Simulation summary

formula; symmetry; system; theory; remark; result
RbLiCrO4; P63, hexagonal; Hg_Li, substitution level 1/6; r²SCAN; -; "unit cell dimension a 5.476 Å; cell parameter along the c axis 9.092 Å; ⟨dNN⟩ (dopant site, 4-fold coordination) 2.377 Å; relative change in volume per atom 3.077 %"
Mg6MnGa2(10-10) surface; P-62m, hexagonal; 13.9 Å thin film; HSE; "not the ground state; doubtful: it includes the strain energy of another functional's geometry"; surface energy per unit area 0.70 J m-2
Sn5S6; C2/m, monoclinic; -; HSE; -; calculated E_gap 0.83 eV
Zr2WMo3; R-3m; -; r²SCAN; -; "unit cell dimension a 5.362 Å; cell parameter along the c axis 13.22 Å"
Zr2WTi2C5; R-3m; P substituting for C (next to 6 Ti), 1 in 20; HSE; -; DOS near EF (about ±0.4 eV) 0.188 states/eV per atom
MnRhP; P31m, trigonal; Ru_Rh, substitution level 1/9; GGA-PBEsol; -; substitutional energy 0.45 eV
Cs2TlCl5; I4mm, tetragonal; -; DFT-LDA; -; calculated E_gap 2.31 eV
IrAg2CuAl4(11-20) surface; P3m1, trigonal; 6.3 Å thin film; r²SCAN; -; "mean NN distance 2.511 Å; film thickness t from the outermost nuclear positions 4.865 Å; shortest interatomic distance 2.393 Å"
BaPdGeSi2; I4mm; -; r²SCAN+rVV10; doubtful: it includes the strain energy of another functional's geometry; formation energy -0.54 eV per atom
Pb4CdSTe4; P-1, triclinic; Cd_i^0, 30-atom supercell, referenced to the pure elements; r²SCAN+SOC; doubtful: it includes the strain energy of another functional's geometry; E_f 1.35 eV
NbCoP(100) surface; Pnma, orthorhombic; 12.1 Å thin film; HSE; -; work function 4.72 eV
PdIn4; P4/nbm, tetragonal; -; DFT-LDA; -; DOS near EF (about ±0.2 eV) 0.386 states/eV per atom